First-principles data

With transition-state theory on r2SCAN+rVV10, we obtain for the reaction O-H* + O-Ti(OiPr)3* → (O)2Ti(OiPr)2* + iPrOH (later ligand exchange; following O-H* + Ti(OiPr)4 → O-Ti(OiPr)3* + iPrOH; the grafted Ti is bonded to two O and one OH of the surface) on hydroxylated m-HfO2(001) surface with 7.6 nm⁻² of bridging OH (1.06 nm² cell) (remark: this method missed its lab check on barriers; the products lie above the transition state) a log10 of the barrier-crossing rate constant (k in s⁻¹) at 100 °C of 4.6, a log10 of the barrier-crossing rate constant (k in s⁻¹) at 200 °C of 6.4, a log10 of the barrier-crossing rate constant (k in s⁻¹) at 300 °C of 7.6 and a log10 of the barrier-crossing rate constant (k in s⁻¹) at 400 °C of 8.4. Calculations on the reaction Si-H* + W(NtBu)2(NMe2)2 → Si-NMe2* + WH(NtBu)2(NMe2) (ligand's swap with surface hydrogen) on hydrogen-passivated Si(100)-2×1 surface with one H bonded to each dimer Si atom (1.18 nm² cell) with transition-state theory on rev-vdW-DF2//r2SCAN+rVV10 (remark: not checked against measurements) yield a log10 of the rate constant (s⁻¹) for reaction from the adsorbed state at 100 °C of -0.2, a log10 of the rate constant (s⁻¹) for reaction from the adsorbed state at 200 °C of 2.4, a log10 of the rate constant (s⁻¹) for reaction from the adsorbed state at 300 °C of 4.1 and a log10 of the rate constant (s⁻¹) for reaction from the adsorbed state at 400 °C of 5.2.